1. low-density a-InGaZnO₄ (ρ = 5.53 g/cm³), Ga atom (neighbours O at 1.83, 1.84 and 1.88 Å; H at 1.65 Å; nearest metal In at 3.02 Å; 1.65 Å from the defect) at an O vacancy holding one H (charge +1; as H on metal; the missing O was bonded to 2 In, 1 Ga and 1 Zn; nearest metals Ga at 1.8 Å, In at 2.2 Å, In at 2.6 Å, Zn at 3.6 Å and Zn at 3.7 Å): r²SCAN (remark: not checked against measurements; a learned potential made the glass; includes a lasting rearrangement of the glass; without the cell's charged background, about 0.2 eV higher per unit of positive charge; with the core hole its sign may differ) initial-state Ga 1s binding-energy shift (relative to its element's mean in the defect-free film) 0.09 eV, initial-state Ga 1s binding-energy shift (relative to the same atom without the defect) 0.14 eV